Calculated properties

r²SCAN gives TlFeO2 in P63mc a heat of formation of -1.33 eV atom⁻¹. r2SCAN+U predicts that Ir2CoNiO6 in Pmn21 has a heat of formation of -1.07 eV atom⁻¹.